{"compound": "monoclinic GeSi2O6", "space_group": "C2, no. 5", "system": "(001) biaxial strain, ε = +2.4%", "method": "DFT (PBE)", "maximum first-shell bond length around germanium [Å]": 1.755, "out-of-plane strain ε_⊥ for the (001) orientation [%]": -0.904}